With DFT (PBEsol), we obtain for strontium titanium tin oxide (Sr2TiSnO6) (P4/mmm) (+2.25% shear, axes [110] and [001]) (remark: doubtful) a hole effective mass mh* harmonically averaged over directions of 1.110 m_e.
Calculations on TiSiO4 (I4_1md) (lattice parameters set to GeSiO4 values) with DFT (PBE) yield a hole effective mass mh* harmonically averaged over directions of 1.609 m_e.